Simulation summary

With r2SCAN+rVV10, we obtain for the reaction O-H* + Ru(EtCp)2 → O-Ru(EtCp)* + EtCpH (Ru(EtCp)2 = bis(ethylcyclopentadienyl)ruthenium) at a full inhibitor layer of methanesulfonic acid (bound by MeSO3H + OH* → CH3SO3* + H2O; 3.4 per nm²) on OH-terminated amorphous SiO2 (4.1 OH nm⁻²) (1.45 nm² of surface per supercell) (remark: a spectator ligand has slipped on or left its metal; one patch of a glass that a learned potential made; the slab has a lower form) a net Bader charge of the reacting O atom at the TS of -1.46 e, a net Bader charge of the reacting H atom at the TS of 0.29 e, a net Bader charge of the reacting Ru atom at the TS of 0.61 e and a net Bader charge of the reacting C atom at the TS of -0.08 e.